Crystal & Symmetry & Case & Method & Remark & Mean radial shift ⟨Δr⟩ of the defect's first neighbours (negative if inward) [Å] & Greatest distance moved by any host atom [Å] \\
\hline
Ga₅Al₂P₄Sb₃ & No. 8 & point defect Al_Ga⁰ (site 4 of 5), 42-atom supercell & r2SCAN & - & 0.009 & 0.024 \\
La2Ni4AuSb3 & P-4m2 & neutral La vacancy, 30-atom cell & r2SCAN & - & -0.007 & 0.160 \\
InGa₅N₄As₂ & No. 8 & point defect N_As⁰ (next to 3 Ga and 1 In), 36-atom supercell & r2SCAN & - & -0.309 & 0.349 \\
Hf₂Fe₇ & No. 12 & point defect V_Fe⁰ (site 3 of 3), 36-atom supercell & PBEsol & - & -0.017 & 0.118 \\
ordered InAs₀.₂₅Sb₀.₇₅ & No. 156 & point defect V_In⁰ (site 1 of 4), 32-atom supercell & r2SCAN & - & -0.176 & 0.446 \\
YbAl₃B₄O₁₂ & No. 155 & point defect V_B⁰ (site 1 of 2), 40-atom supercell & r2SCAN & - & -0.006 & 0.035 \\
GaAl₅Sb₆ & No. 146 & point defect V_Al⁰ (site 1 of 3), 48-atom supercell & r2SCAN & - & -0.254 & 0.295 \\
Sc₂Co₃Si & No. 194 & point defect Co_Sc⁰, 36-atom supercell & r2SCAN & - & -0.048 & 0.270 \\
Pd₂ZnIn & No. 225 & point defect V_Zn⁰, 32-atom supercell & r2SCAN & - & 0.057 & 0.069 \\
Co₇Cu & No. 225 & point defect V_Co⁰ (next to 12 Co), 32-atom supercell & r2SCAN & - & -0.050 & 0.050 \\
CrRu₂Co & No. 123 & point defect Ru_Cr⁰, 32-atom supercell & r2SCAN & doubtful & 0.001 & 0.018 \\
Zn7Al & C2/m & neutral Zn vacancy (next to 12 Zn), 32-atom cell & r2SCAN & - & -0.046 & 0.076 \\